crystal, symmetry, theory, ΔEf [eV per atom]
KMgBr3, R3m, hybrid DFT (HSE06), -1.67
ScMg2Ni, "Cmcm, No. 63", DFT (PBE), -0.21
Fe2TiO6, "P3, No. 143", DFT (r2SCAN), -1.97
LaW2C2, "I4/mmm, No. 139", DFT (r2SCAN), 0.17
CoNi8In7, "Cm, No. 8", DFT (r2SCAN), -0.14
Ag2BiTeI3, "Pm, No. 6", r²SCAN+D4, -0.33
Ca3Ga2P4, C2/c, DFT (r2SCAN), -1.05
SrBiCo2O6, "P1, No. 1", DFT (r2SCAN), -1.59
BaPdSb, "P6_3/mmc, No. 194", DFT (r2SCAN), -1.03
Ti3Pt4Sb4, "P-43m, No. 215", DFT (r2SCAN), -0.84
BaY2PdO5, "P4/mbm, No. 127", r²SCAN+rVV10, -3.03
LuIr2Be2, "I4/mmm, No. 139", DFT (r2SCAN), -0.75